Calculated properties

Task: estimate the HSE06+D3(BJ) result for an O dangling bond (backed by two Hf) with F in place of the O near the interface of amorphous HfO2 on monolayer MoS2 (1.2 Å into the amorphous HfO2 from interface 1) (remark: one site in one model; not checked against measurements).
Answer: passivation reaction energy (negative if exothermic) exchanging atoms with F2 molecules and O2 molecules (Fermi level at mid-gap of monolayer MoS2) -2.47 eV

Q: What does HSE06+D3(BJ) give for a non-bridging O bonded to one Si, replaced by F, near the interface of a-SiO2 on single-layer MoS2 (0.5 Å into the a-SiO2 from interface 1) (remark: one site in one model; not checked against measurements)?
A: The passivation reaction energy (negative if exothermic) exchanging atoms with F2 molecules and O2 molecules (Fermi level at mid-gap of monolayer MoS2) is -3.26 eV.

Task: estimate the HISS result for an O dangling bond (backed by three Hf) with F in place of the O near the interface of amorphous HfO2 on monolayer WS2 (1.9 Å into the amorphous HfO2 from interface 1) (remark: one site in one model; not checked against measurements).
Answer: passivation reaction energy (negative if exothermic) exchanging atoms with F2 molecules and O2 molecules (Fermi level at mid-gap of monolayer WS2) -2.03 eV